Simulation summary

Ti₅Zr [P6̄2m, no. 189]
functional: r²SCAN
interband part of Im ε(ω) at a photon energy of 3 eV: 15
interband part of Im ε(ω) at a photon energy of 5 eV: 7.4

CuLa₂ [Cmcm, no. 63]
functional: r²SCAN
interband part of Im ε(ω) at a photon energy of 3 eV: 9.1
interband part of Im ε(ω) at a photon energy of 5 eV: 5.9